Computed values

Compound; Symmetry; System; Theory; CBM depth below vacuum [eV]
(0 1 0)-oriented AlGaSSe2 surface; Cc; d_slab = 23.0 Å; HSE06; 3.53
P2WO8; -; free-standing 2D crystal; HISS; 8.27
(0 0 1)-oriented CdCa2O3 surface; Immm; d_slab = 10.0 Å; HISS; 1.34
(11-20)-oriented CuScSe2 surface; P3m1; d_slab = 7.8 Å; r²SCAN+SOC; 3.69
(0 1 0)-oriented Zn2Ag2TeO6 surface; C2/m; d_slab = 13.8 Å; r²SCAN; 4.03
(1 0 0)-oriented GaIn4AsSb4 surface; I-4m2; d_slab = 9.0 Å; BEEF-vdW; 4.22
YInSe2; R3m; (11-20) surface, 6.1 Å film; r²SCAN+SOC; 2.88
(0 1 0)-oriented CdAuKS2 surface; P2/c; d_slab = 16.0 Å; SCAN+rVV10; 2.70
Ga6Se5S; -; neutral Se vacancy defect (site 4 of 5) in a sheet, 36 atoms per supercell; r²SCAN+D3(BJ)-ATM; 4.61
(1 1 0)-oriented fluorite-type RaF2 surface; -; d_slab = 11.2 Å; r²SCAN+D4+SOC; 0.53
(1 1 0)-oriented ZnMg5O6 surface; P-4m2; d_slab = 11.9 Å; HLE16; 2.58
(11-20)-oriented Ga4NP2Sb surface; P3m1; d_slab = 9.5 Å; BLYP; 3.57
Fr2SnI4; I4/mmm; (100) surface, 6.1 Å film; PBEsol; 3.04
(1 1 0)-oriented TiSiC2 surface; Pmc21; d_slab = 11.4 Å; TASK; 2.77
AcCN2F; P21/m; (010) surface, 6.2 Å film; r²SCAN+SOC; 1.01
(0 1 0)-oriented SnPb3SSe3 surface; Cm; d_slab = 10.6 Å; r²SCAN; 3.74
(11-20)-oriented BiKSe2 surface; R3m; d_slab = 8.4 Å; BLYP; 2.43
(0 0 1)-oriented MgBa2O3 surface; C2/c; d_slab = 18.7 Å; SG4; 1.24
CaAs2; P21/m; (010) surface, 5.7 Å film; HLE17; 4.56
Ge2Si; Cmc21; (110) surface, 11.8 Å film, hydrogen-capped; TASK; 2.90
PbCdSnTe3; Imm2; (010) surface, 6.3 Å film; BEEF-vdW; 4.16
(1 0 0)-oriented NiRb2H4 surface; I4/mmm; d_slab = 5.9 Å; GAM; 1.56
(1 0 0)-oriented PtLi2F6 surface; P42/mnm; d_slab = 4.6 Å; r²SCAN; 7.08
(0001)-oriented hexagonal LaBr3 surface; P63/m; d_slab = 20.0 Å; r²SCAN+D4; 3.39